Computed values

We ran LAK on r²SCAN geometries on a Zn atom (bonded to 3 O and 1 H; to 4 O without the defect; 1.69 Å from the defect) at an O vacancy holding one H (charge +1; as H on metal; the missing O was bonded to 2 Ga and 1 Zn; nearest metals Zn at 1.7 Å, Ga at 1.8 Å, Ga at 3.1 Å, Ga at 3.3 Å and Ga at 3.3 Å) in amorphous oxide of Ga and Zn in the atomic ratio 2:1 (remark: such values missed their lab check; a learned potential made the glass; the sign means little, as η is near 1) and found that its ⁶⁷Zn NMR quadrupolar coupling parameter C_Q is 12.0 MHz.

When a Zn atom (bonded to 4 O; 3.71 Å from the defect) at an O vacancy with one H 3.5 Å away (charge -1; as H on metal; the missing O was bonded to 1 In and 3 Zn; the metals nearest to the vacant site are In at 1.6 Å, Zn at 1.9 Å, Zn at 2.6 Å, Zn at 2.6 Å and Zn at 3.0 Å) in amorphous In-Zn oxide (In:Zn = 1:5) is calculated with HSE06 on r²SCAN geometries (remark: such values missed their lab check; a learned potential made the glass; metals trap two of the electrons, and in HSE06 such forms are almost never as stable as charge +1; includes a lasting rearrangement of the glass), the ⁶⁷Zn NMR quadrupolar coupling parameter C_Q is -24.5 MHz.

We ran LAK on r²SCAN geometries on a Zn atom (bonded to 4 O; 3.69 Å from the defect) at an O vacancy holding two H (charge 0; as two H on metals; the missing O was bonded to 2 Ga and 1 Zn; nearest metals Ga at 1.8 Å, Zn at 2.0 Å, Ga at 2.8 Å, Zn at 3.2 Å and Zn at 3.3 Å) in amorphous Ga-Zn oxide (Ga:Zn = 1:5) (remark: such values missed their lab check; a learned potential made the glass; includes a lasting rearrangement of the glass) and found that its ⁶⁷Zn NMR quadrupolar coupling parameter C_Q is 26.2 MHz.

When a Zn atom (bonded to 4 O; 3.12 Å from the defect) at an O vacancy with one H 3.1 Å away (charge -1; as H on metal; the missing O was bonded to 1 In, 1 Ga and 2 Zn; the metals nearest to the vacant site are In at 1.7 Å, In at 2.1 Å, Zn at 2.2 Å, Ga at 2.7 Å and Zn at 3.2 Å) in amorphous InGaZnO_x (In/Ga/Zn molar ratio 1/1/2) is calculated with LAK on r²SCAN geometries (remark: such values missed their lab check; a learned potential made the glass; metals trap two of the electrons, and in HSE06 such forms are almost never as stable as charge +1; includes a lasting rearrangement of the glass), the ⁶⁷Zn NMR quadrupolar coupling parameter C_Q is -16.2 MHz.

We ran HSE06 on r²SCAN geometries on a Zn atom (bonded to 4 O; 3.67 Å from the defect) at an O vacancy holding two H (charge +2; as one H on metal and a hydroxyl; the missing O was bonded to 3 In and 1 Zn; nearest metals In at 2.0 Å, Zn at 2.3 Å, In at 2.4 Å, In at 2.8 Å and Zn at 2.8 Å) in amorphous InGaZnO_x (In/Ga/Zn molar ratio 2/1/3) (remark: such values missed their lab check; a learned potential made the glass; the sign means little, as η is near 1) and found that its ⁶⁷Zn NMR quadrupolar coupling parameter C_Q is -20.2 MHz.

We ran LAK on r²SCAN geometries on a Zn atom (bonded to 4 O; 3.97 Å from the defect) at an O vacancy holding one H (charge +1; as H on metal; the missing O was bonded to 2 Ga and 1 Zn; nearest metals Ga at 1.5 Å, Ga at 2.1 Å, Zn at 2.3 Å, Ga at 3.3 Å and Ga at 3.4 Å) in amorphous Ga-Zn oxide (Ga:Zn = 1:1) (remark: such values missed their lab check; a learned potential made the glass) and found that its ⁶⁷Zn NMR quadrupolar coupling parameter C_Q is -26.3 MHz.

When a Zn atom (bonded to 4 O at 1.95 to 1.96 Å) in amorphous In-Zn oxide (In:Zn = 1:2) (defect-free, quenched sample 3) is calculated with r²SCAN with semicore states (remark: such values missed their lab check; a learned potential made the glass), the ⁶⁷Zn NMR quadrupolar coupling parameter C_Q is 25.7 MHz.

We ran LAK on r²SCAN geometries on a Zn atom (bonded to 3 O; 2.48 Å from the defect) at interstitial H (charge +1; as a hydroxyl; nearest metals Zn at 2.5 Å, Zn at 2.6 Å, Ga at 3.3 Å, Zn at 3.4 Å and In at 3.4 Å) in amorphous InGaZnO4 of low density (5.24 g/cm³) (remark: such values missed their lab check; a learned potential made the glass; includes a lasting rearrangement of the glass) and found that its ⁶⁷Zn NMR quadrupolar coupling parameter C_Q is 55.9 MHz.

When a Zn atom (bonded to 4 O; 2.21 Å from the defect) at an O vacancy holding two H (charge 0; as two H on metals; the missing O was bonded to 4 Zn; nearest metals Zn at 1.9 Å, Zn at 1.9 Å, Zn at 1.9 Å, Zn at 2.2 Å and Ga at 3.5 Å) in amorphous InGaZnO_x (In/Ga/Zn molar ratio 5/1/6) is calculated with LAK on r²SCAN geometries (remark: such values missed their lab check; a learned potential made the glass), the ⁶⁷Zn NMR quadrupolar coupling parameter C_Q is 36.1 MHz.

We ran HSE06 on r²SCAN geometries on a Zn atom (bonded to 4 O; 3.84 Å from the defect) at an O vacancy with one H 3.7 Å away (charge -1; as H on metal; the missing O was bonded to 4 Zn; the metals nearest to the vacant site are Zn at 1.3 Å, Zn at 1.7 Å, Zn at 1.7 Å, Zn at 2.8 Å and In at 3.3 Å) in amorphous oxide of In and Zn in the atomic ratio 1:3 (remark: such values missed their lab check; a learned potential made the glass; it may ionize in a larger cell; metals trap two of the electrons, and in HSE06 such forms are almost never as stable as charge +1; includes a lasting rearrangement of the glass) and found that its ⁶⁷Zn NMR quadrupolar coupling parameter C_Q is -25.0 MHz.

We ran r2SCAN meta-GGA on a Zn atom (bonded to 4 O; 3.51 Å from the defect) at interstitial H (charge -1; as H on metal; nearest metals Ga at 1.6 Å, Ga at 2.0 Å, Ga at 2.9 Å, In at 3.0 Å and Zn at 3.3 Å) in amorphous InGaZnO_x (In/Ga/Zn molar ratio 1/3/6) (remark: such values missed their lab check; a learned potential made the glass; usually not the lowest form at this charge) and found that its ⁶⁷Zn NMR quadrupolar coupling parameter C_Q is 26.3 MHz and its asymmetry parameter of the nuclear quadrupole interaction is 0.41.

We ran r2SCAN meta-GGA on a Zn atom (bonded to 4 O; 2.72 Å from the defect) at interstitial H (charge -1; as a hydroxyl; nearest metals Zn at 2.5 Å, Zn at 2.7 Å, In at 2.8 Å, In at 2.8 Å and In at 2.9 Å) in amorphous In-Zn oxide (In:Zn = 5:1) (remark: such values missed their lab check; a learned potential made the glass; it may ionize in a larger cell; metals trap two of the electrons, and in HSE06 such forms are almost never as stable as charge +1) and found that its ⁶⁷Zn NMR quadrupolar coupling parameter C_Q is 25.1 MHz and its asymmetry parameter of the nuclear quadrupole interaction is 0.39.

We ran LAK on r²SCAN geometries on a Zn atom (bonded to 5 O; to 4 O without the defect; 2.69 Å from the defect) at interstitial H (charge -1; as a hydroxyl; nearest metals Zn at 2.4 Å, Zn at 2.7 Å, Zn at 2.7 Å, In at 2.8 Å and In at 2.9 Å) in amorphous oxide of In and Zn in the atomic ratio 2:1 (remark: such values missed their lab check; a learned potential made the glass; it may ionize in a larger cell; metals trap two of the electrons, and in HSE06 such forms are almost never as stable as charge +1; includes a lasting rearrangement of the glass) and found that its ⁶⁷Zn NMR quadrupolar coupling parameter C_Q is 9.3 MHz.

We ran HSE06 on r²SCAN geometries on a Zn atom (bonded to 4 O; 3.38 Å from the defect) at interstitial H (charge +1; as a hydroxyl; nearest metals Ga at 2.3 Å, Ga at 2.4 Å, Zn at 2.5 Å, Zn at 2.9 Å and Ga at 3.1 Å) in amorphous In-Ga-Zn oxide (In:Ga:Zn = 1:3:2) (remark: such values missed their lab check; a learned potential made the glass; includes a lasting rearrangement of the glass) and found that its ⁶⁷Zn NMR quadrupolar coupling parameter C_Q is -18.8 MHz.

When a Zn atom (bonded to 4 O; 2.83 Å from the defect) at an O vacancy (charge +2; the missing O was bonded to 2 Ga and 1 Zn; nearest metals Ga at 1.6 Å, Ga at 2.4 Å, Zn at 2.8 Å, Ga at 3.4 Å and Ga at 3.6 Å) in amorphous oxide of Ga and Zn in the atomic ratio 5:1 is calculated with HSE06 on r²SCAN geometries (remark: such values missed their lab check; a learned potential made the glass), the ⁶⁷Zn NMR quadrupolar coupling parameter C_Q is 30.0 MHz.

We ran r2SCAN meta-GGA on a Zn atom (bonded to 4 O; to 5 O without the defect; 2.04 Å from the defect) at an O vacancy with one H 3.9 Å away (charge -1; as H on metal; the missing O was bonded to 1 Ga and 3 Zn; the metals nearest to the vacant site are Zn at 1.5 Å, Zn at 1.6 Å, Zn at 1.8 Å, Zn at 2.0 Å and Zn at 3.3 Å) in amorphous Ga-Zn oxide (Ga:Zn = 1:2) (remark: such values missed their lab check; a learned potential made the glass; metals trap two of the electrons, and in HSE06 such forms are almost never as stable as charge +1) and found that its ⁶⁷Zn NMR quadrupolar coupling parameter C_Q is 16.0 MHz and its asymmetry parameter of the nuclear quadrupole interaction is 0.62.

When a Zn atom (bonded to 4 O; 3.72 Å from the defect) at an O vacancy holding one H (charge -1; as H on metal; the missing O was bonded to 2 Ga and 2 Zn; nearest metals Zn at 1.3 Å, Ga at 1.9 Å, Ga at 2.4 Å, Zn at 2.5 Å and Zn at 2.9 Å) in amorphous InGaZnO_x (In/Ga/Zn molar ratio 1/1/4) is calculated with LAK on r²SCAN geometries (remark: such values missed their lab check; a learned potential made the glass; metals trap two of the electrons, and in HSE06 such forms are almost never as stable as charge +1), the ⁶⁷Zn NMR quadrupolar coupling parameter C_Q is 23.2 MHz.

When a Zn atom (bonded to 4 O; 3.56 Å from the defect) at an O vacancy with one H 2.8 Å away (charge -1; as H on metal; the missing O was bonded to 1 In, 1 Ga and 2 Zn; the metals nearest to the vacant site are Ga at 1.5 Å, In at 1.8 Å, Zn at 2.7 Å, Zn at 2.9 Å and Zn at 3.0 Å) in amorphous InGaZnO_x (In/Ga/Zn molar ratio 3/1/2) is calculated with HSE06 on r²SCAN geometries (remark: such values missed their lab check; a learned potential made the glass; it may ionize in a larger cell; metals trap two of the electrons, and in HSE06 such forms are almost never as stable as charge +1; the sign means little, as η is near 1), the ⁶⁷Zn NMR quadrupolar coupling parameter C_Q is -27.0 MHz.